r2SCAN+rVV10 run on YPb2AgSe4 (Cmmm) finished: ρ_calc = 7.24 g/cm3, cohesive energy of the solid = 4.06 eV per atom